Calculated properties

Q: What does r²SCAN give for Na2BeSiSe4 [C2/c]?
A: The calculated bandgap energy is 2.40 eV.

Q: What does HSE06 give for angelellite (Fe4O11As2)?
A: The calculated bandgap energy is 3.41 eV.

Q: What does a fit to the RPA's screening (on r²SCAN's bands) give for CO2 [Cmce]?
A: The screening wavenumber is 1.43 Å⁻¹.

Q: What does r²SCANh give for FeVO4 [P-1]?
A: The highest magnetic moment on any atom is 3.85 Bohr magnetons, the saturation magnetisation μ_0M_s is 0.00 T and the energy gain of the FM state over the most stable alternative spin configuration is -15 meV per magnetic atom.

Q: What does r²SCAN+rVV10 give for orthorhombic MgYCsTe3 [No. 63]?
A: The modulus of elasticity in shear is 14 GPa and the E is 35 GPa.

Task: estimate the r²SCAN+rVV10 result for the (201) surface of Mg3Rh2Cu2CdSb4 [Pm].
Answer: surface energy per unit area 0.81 J m⁻²

Q: What does r²SCAN give for tetragonal HfSc2ZnSr2Ba2O8Te2 [No. 119]?
A: The formation energy per atom is -3.06 eV atom⁻¹.

Task: estimate the r²SCAN result for tetragonal Zn4CuBa4Cs2Ge4Si25 [No. 82].
Answer: average energy of a set of vacancies 1.98 eV